First-principles data

HgZn3Se2Te2 (R3m) was studied in MACE-MPA-0 (machine-learned potential), where its lowest optical phonon at the zone centre (negative if imaginary) equals 25.10 cm⁻¹.
Within MACE-MPA-0 (machine-learned potential), V6GaFe (Pm-3) is found to have a lowest optical phonon at the zone centre (negative if imaginary) of 81.42 cm⁻¹.